{"compound": "Ir2MgZn6", "space_group": "R-3m, no. 166", "method": "r²SCAN", "remark": "metallic, and in good metals electrons carry most of the heat", "K/μ": 2.28, "longitudinal acoustic velocity [km s⁻¹]": 4.70, "transverse wave speed c_T [km s⁻¹]": 2.48, "average speed of sound [km s⁻¹]": 2.77, "Debye temperature [K]": 342, "κ_L,min [W/m-K]": 0.93}
{"compound": "AgTaZn2", "space_group": "P4/mmm, no. 123", "method": "r²SCAN", "bare conduction-electron plasma energy E_p [eV]": 5.58, "minimum unscreened ħω_p over polarizations [eV]": 4.31, "lowest bulk plasmon energy [eV]": 15.76, "plasmonic FOM (−Re ε/Im ε) at 633 nm": 0.19, "solar absorptance of an opaque sample [%]": 40, "luminous transmittance T_lum for a 10 nm thin film [%]": 30}
{"compound": "CrPdPt2", "space_group": "P4/mmm, no. 123", "method": "r²SCAN", "D(E_F) with spin-orbit interaction [per eV per atom]": 1.15}
{"compound": "Br8In3MgNa3", "space_group": "R-3m, no. 166", "method": "r2SCAN+rVV10", "ab-plane effective electron mass [m₀]": 0.66, "conduction-band effective mass along c [m₀]": 0.54}